Simulation summary

formula & symmetry & system & functional & remark & result \\
\hline
commensurately strained Al$_{0.25}$Ga$_{0.75}$N on (0001) GaN & - & Al atom (bonded to 4 N at 1.89 to 1.90 Å; 6.1 Å into the Al0.25Ga0.75N from the interface at the N face (000-1) of GaN) in a stack & HSE06 ΔSCF & atoms' shifts narrowly missed their lab check; one small model of the interface; the alloy is an ordered stand-in; the frozen core made Al's shifts 12% off in test molecules & ΔE$_{B}$(Al 2p) referenced to the average line position inside the Al$_{0.25}$Ga$_{0.75}$N -0.01 eV \\
Cu & No. 225 & substrate-free layer, 0.62 nm thick, parallel to the (111) plane, thickness: 3 atomic layers, adsorbate: N (ordered, top side only), coverage: 9 atoms/nm² & RPBE on rescaled r2SCAN geometries & this method missed its lab check on elements' work functions & mean work function φ (upper and lower surfaces) 5.42 eV \\
unimolecular decomposition of MnOBr$_{2}$(g) to MnOBr(g) and Br(g) & - & - & ωB97M-V//ωB97X-D3(BJ) & not checked against measurements; spin-contaminated & bond strength (BDE, 0 K) 2.02 eV \\
the gas-phase dissociation AlCl2(NSi2H6) → AlCl(NSi2H6) + Cl & - & - & PBE0-D3(BJ)//ωB97X-D3(BJ) & not checked against measurements & bond strength (BDE, 0 K) 4.91 eV \\
a shorted capacitor of polar (Pca21) Hf0.5Zr0.5O2 (001) between Mo(111) electrodes & - & 8 cation planes thick, ordered alloy, bcc Mo strained to fit the film, abrupt single-domain model, polarization counted from cubic fluorite & PBEsol with a finer k-mesh on r2SCAN+rVV10 geometries & the same calculation in HSE06 missed its lab check; the electrode is strained by up to 6.3%; an electrode reconstructed & electron injection barrier at the electrode from which the polarization points away 1.19 eV; Φ$_{n}$ (P pointing toward the interface) 1.89 eV; E$_{F}$ − E$_{V}$ at the interface that the polarisation points away from 2.87 eV; E$_{F}$ − E$_{V}$ at the interface that the polarisation points towards 2.17 eV \\
the reaction Ru(dmpd)2(g) + 3 H2(g) → Ru(s) + 7 C2H4(g) & - & dmpd: 2,4-dimethylpentadienyl & r2SCAN+rVV10//rev-vdW-DF2 & this method missed its lab check, putting depositions too far uphill & reaction energy (electronic) 2.69 eV; Gibbs reaction energy at 200 °C, all gases at 1 bar each -0.22 eV; Gibbs reaction energy at 300 °C, all gases at 1 bar each -0.84 eV; Gibbs reaction energy at 400 °C, all gases at 1 bar each -1.45 eV \\
gaseous Fe(OH) & - & name: hydroxoiron & B2GP-PLYP-D3(BJ)//ωB97X-D3(BJ) & the quartet is spin-contaminated, so the true gap may differ much; a ground state's spin is unsure & ΔE$_{el}$(sextet → quartet) 0.27 eV \\
amorphous HfO2 with 6.7 OH per nm² & - & surface Hf atom (bonded to 6 O, and to O of the adsorbate; 2.3 Å below the adsorbate-free surface's top heavy atom; one of 2 alike) beside intact adsorbed acetone, coverage 0.84 per nm² & HSE06 ΔSCF on r2SCAN+rVV10 geometries & its lab check passed, but had no case like this; one small patch, and a learned potential made the glass; its calibration, in a metal, may not carry over; a bond of the surface opens; less sure for a transition metal in a compound & Hf 4f7/2 binding energy (referenced to the vacuum level of the adsorbate-free surface, calibrated to one measured line) 20.93 eV \\
amorphous indium gallium zinc oxide with an atomic ratio of In:Ga:Zn = 2:2:1 & - & O atom (bonded to 2 In and 1 Ga; 3.18 Å from the defect) at interstitial H (charge -1; as a hydroxyl; nearest metals Ga at 2.4 Å, Zn at 2.6 Å, Zn at 2.6 Å, In at 2.8 Å and Ga at 2.9 Å) & DFT-r2SCAN & not checked against measurements; a learned potential made the glass; it may ionize in a larger cell; metals trap two of the electrons, and in HSE06 such forms are almost never as stable as charge +1; without the cell's charged background, about 0.2 eV higher per unit of positive charge; with the core hole its sign may differ & initial-state chemical shift of the O 1s binding energy from its mean in the defect-free film -0.30 eV; ΔE$_{B}$(O 1s, initial state) with respect to the same site in the defect-free cell -0.05 eV \\
reaction MoCp(CO)2(NO)* → MoCp(CO)2* + NO* on Mo(110) precovered with 4.6 H per nm² & - & surface cell area 1.75 nm² & optB88-vdW//rev-vdW-DF2 & the same calculation in rev-vdW-DF2 missed its lab check on clean surfaces' barriers; only an estimate, as no saddle converged & activation energy (E$_{a}$) relative to the adsorbed reactant state 0.67 eV; E$_{a}$,app (from the gas-phase reactant) -5.22 eV; TS energy shift, covered minus clean surface, gas-referenced 0.21 eV \\
aqueous [NiF2(H2O)4]⁺ & - & octahedral, doublet & B3LYP-D4/C-PCM with no outer waters & - & largest harmonic wavenumber 3789 cm-1 \\
Pt cluster with 2 atoms on Ir(111) & - & most stable structure located, not reacted with the substrate & DFT-PBEsol & the same calculation in r2SCAN+rVV10 missed its lab check; the program warned about an electronic state & per-atom atomisation energy of the adsorbed cluster into gas-phase atoms, leaving the clean slab 5.58 eV \\